Al2SiO5 on GaN(0001), Ga atom (bonded to 1 H at 1.78 Å and 4 N at 1.97 to 2.02 Å; bonded to the added H; 4.2 Å into the GaN from the interface at the N face (000-1) of GaN) at interstitial H (charge -1; 4.9 Å into the GaN from the interface at the N face (000-1) of GaN) in a stack
functional: DFT-HSE06
remark: one small model of the interface
intrinsic-atomic-orbital (IAO) charge of Ga (ground state): 0.82 e